DFT results

crystal & space group & method & formation energy per atom [eV/atom] \\
\hline
AlFeNi$_2$ & Fm-3m & GGA-PBEsol & -0.3 \\